According to DFT (LDA), the (1 0 0) surface plane of Ir<sub>2</sub>PdSi<sub>2</sub> (#127) (film thickness 14.0 Å) (remark: doubtful: it includes the strain energy of another functional's geometry) has a specific surface energy of 2.45 J m-2. At the DFT-HSE06 level, the (101) surface of NiCuIn4 (P4/mmm) (3.6 Å film) shows a density of states N(E) averaged over approximately E<sub>F</sub> ± 0.2 eV of 0.428 states/eV per atom. At the DFT-r2SCAN level, the (1 0 1) surface plane of rubidium hexaiodopalladate (#87) (film thickness 19.0 Å) shows a VBM depth below vacuum of 5.77 eV. According to r2SCAN+SOC, the (10-10) surface of ScPd2Sn (P63/mmc) (3.9 Å film) has an electron work function of 3.88 eV. At the DFT-HSE06 level, the (0 1 0) surface plane of La<sub>4</sub>AuBr<sub>5</sub> (#12) (film thickness 4.1 Å) (remark: doubtful: the gap is so narrow that the bands may be crossed or inverted) shows a calculated electronic band gap of 0.07 eV. According to DFT-HSE06, Pb<sub>4</sub>SnSe<sub>3</sub>Te<sub>2</sub> (#107) has a calculated electronic band gap of 0.79 eV. According to r2SCAN+SOC, the (0 0 1) surface plane of La<sub>4</sub>RhIn (#15) (film thickness 11.2 Å) has a density of states N(E) averaged over approximately E<sub>F</sub> ± 0.2 eV of 1.056 states/eV per atom. According to rev-vdW-DF2, the (1 1 0) surface plane of Ta<sub>4</sub>Mo<sub>5</sub> (#139) (film thickness 20.3 Å) has an electron work function of 4.86 eV. At the DFT (LDA) level, a neutral magnesium antisite on the cobalt site (Mg<sub>Co</sub>) in tetragonal magnesium cobalt hydride (32-atom supercell, referenced to the pure elements) (remark: doubtful: it includes the strain energy of another functional's geometry) shows a formation energy E<sub>f</sub> of 4.00 eV. According to DFT (LDA), Sb substituting for S (site 3 of 5) in Hf4NbS10 (C2/m) (1 in 30) (remark: doubtful: the cells may differ in a second way, such as a distortion that only some of them made, so their differences needn't come from the stated change) has a density of states N(E) averaged over approximately E<sub>F</sub> ± 0.4 eV of 0.226 states/eV per atom. According to DFT (LDA), Al substituting for In in Mg6In2N (P4/mmm) (1 in 8) (remark: doubtful: it includes the strain energy of another functional's geometry) has a ΔE<sub>sub</sub> of 0.49 eV. At the DFT-r2SCAN level, a neutral zirconium-site vacancy (V<sub>Zr</sub>) (6-fold site) in Zr<sub>4</sub>ZnN<sub>3</sub> (#194) (48 atoms per supercell) shows an average outward relaxation of the first-neighbor shell around the defect of 0.110 angstrom and a maximum host-atom displacement Δr<sub>max</sub> of 0.122 angstrom.